The Zn_Al–Hᵢ center in sapphire (Al₂O₃) (charge +1, spin 1/2, about C1 symmetry, nucleus: Al with 6 O at 1.84 to 1.95 Å, 1.93 Å from the atom with the most spin) was studied in PBEsol on HSE06 geometries (remark: the isotropic part lacks core polarization), where its isotropic component of the aluminum-27 hyperfine interaction equals -11.8 MHz and its ²⁷Al anisotropic hyperfine constant b (A∥ = a + 2b) equals 0.63 MHz.

Within DD-PBE0 on HSE06 geometries, the Li_Al–Va_N center in wurtzite AlN (space group P6₃mc, No. 186) (charge +2, spin 1/2, about Cs symmetry, nucleus: Al with 4 N at 1.86 to 1.90 Å, 1.9 Å from the atom with the most spin, mean of 2 alike) (remark: the isotropic part lacks core polarization) is found to have an isotropic component of the aluminum-27 hyperfine interaction of -25.9 MHz and a ²⁷Al anisotropic hyperfine constant b (A∥ = a + 2b) of 1.04 MHz.